According to transition-state theory on optB88-vdW//r2SCAN+rVV10 (no better than guessing on published processes), the initial uptake of bis(ethylcyclopentadienyl)ruthenium with no inhibitor on TiN(111), with a full layer of O in the places of the next N, and H on one O in three versus methylated amorphous SiO2 (a model of SiOCH), with 2.8 Si-CH3 and 1.4 OH per nm² (under 10 Pa of precursor) (remark: r2SCAN+rVV10 missed its lab check on sticking probabilities; first steps on ideal surfaces, not a film's selectivity; one patch of a glass that a learned potential made; the slab may have a lower form; this approach missed its lab check on selectivity; uptake on SiOCH may be too high; uptake on oxidised TiN is rough) has a base-10 logarithm of the oxidized-TiN-to-SiOCH uptake rate ratio at 250 °C of 3.9 and a base-10 logarithm of the oxidized-TiN-to-SiOCH uptake rate ratio at 350 °C of 2.5.